formula & symmetry & theory & remark & energy relative to the P-62m order [meV/atom] \\
\hline
NbMoC2 & P-6 & PBEsol & - & 1.023 \\
Ba2PbBr3I3 & P-62c & ωB97X & doubtful: it includes the strain energy of another functional's geometry & 80.21 \\